Computed values

With r2SCAN meta-GGA, we obtain for ScMnF5 [C2/c, #15] (remark: doubtful) a hole mass (harmonic mean over directions) of 2.413 m_e. Calculations on Mg2Zn3S2Te3 [R3m, #160] with GGA-PBEsol yield a hole mass (harmonic mean over directions) of 0.278 m_e. Calculations on MgCdC2N4 [R-3m, #166] with r2SCAN meta-GGA yield a hole mass (harmonic mean over directions) of 1.205 m_e, a shear modulus (Hill average) of 24.99 GPa, a Young's modulus (Hill average) of 69.31 GPa, an elastic constant C11 of 129.8 GPa and an elastic constant C12 of 56.11 GPa. Calculations on MgHgCdS3 [P3m1] with GLLB-SC yield a hole mass (harmonic mean over directions) of 0.481 m_e. With r2SCAN+D4, we obtain for Li3AgAl4O8 [R-3m, #166] a hole mass (harmonic mean over directions) of 1.543 m_e. Calculations on YScAl2N4 [I-4m2, #119] with GGA-PBEsol yield a hole mass (harmonic mean over directions) of 0.431 m_e and a median energy of the optical transitions of 5.980 eV. With GGA-PBEsol, we obtain for Sn5Ge3O8 [I4mm, #107] (in the Pb5Ge3O8 lattice) a hole mass (harmonic mean over directions) of 1.188 m_e and a median energy of the optical transitions of 4.351 eV. Calculations on GeSb4S7 [P-3m1, #164] with EV93 yield a hole mass (harmonic mean over directions) of 0.529 m_e.